First-principles data

hydroxylated α-Al$_{2}$O$_{3}$(1$\bar{1}$02) surface with 4.1 terminal and 4.1 bridging OH groups per nm², C atom (in C5H7O2; bonded to 3 H and C; one of 2 alike) of reacted acetylacetone (enol) (split into C5H7O2 (on Al) and H (on O)), surface coverage 0.82 nm⁻² / HSE06 ΔSCF on r2SCAN+rVV10 geometries (remark: not checked against measurements; other products may be lower) / C 1s binding energy shift referenced to gas-phase 2,4-pentanedione (C bonded to 3 H and C), mean over 2 such atoms: -0.83 eV
bare (110) face of RuAl, C atom (bonded to H and 2 C, and to Ru of the surface; one of 4 alike) of intact adsorbed benzotriazole, surface coverage 1.00 nm⁻² / PBEsol ΔSCF on r2SCAN+rVV10 geometries (remark: not checked against measurements) / core-level C 1s binding-energy shift (relative to C bonded to H and 2 C in gaseous benzotriazole, a mean over 4 such atoms, after adding the adsorbate-free surface's work function): -1.36 eV
α-cristobalite SiO$_{2}$(101) with OSiMe3 and OH coverages of 2.4 and 2.4 nm⁻², C atom (in C5H5F3O2; bonded to 3 H and C) of reacted trifluoroacetylacetone (enol) (turned into C6H8F3O2 (with CH3 from the slab, on Si)), surface coverage 0.61 nm⁻² / r2SCAN ΔSCF on r2SCAN+rVV10 geometries (remark: not checked against measurements; one of several forms of this termination; other products may be lower) / core-level C 1s binding-energy shift (relative to C bonded to 3 H and C in gaseous Htfac): -1.55 eV / initial-state part of the C 1s shift (relative to C bonded to 3 H and C in gaseous Htfac): -0.99 eV / final-state (screening) part of the C 1s shift (relative to C bonded to 3 H and C in gaseous Htfac): -0.56 eV
bare Ta(110), C atom (bonded to H and 2 C, and to 2 Ta of the surface) of intact adsorbed acetylacetone (enol), coverage 0.81 per nm² / RPBE ΔSCF on r2SCAN+rVV10 geometries (remark: not checked against measurements) / core-level C 1s binding-energy shift (relative to C bonded to H and 2 C in gaseous Hacac, after adding the adsorbate-free surface's work function): -1.11 eV